DFT results

According to DFT-r2SCAN, grain boundary diffusion of In along the Σ5 (310)[001] symmetric tilt grain boundary in fcc Rh (remark: this method missed its lab check; may depend on the cell's width) has an indium interstitial or interstitialcy migration barrier in the [001] direction of 1.05 eV and an indium interstitial or interstitialcy migration barrier in the [13̄0] direction of 1.27 eV.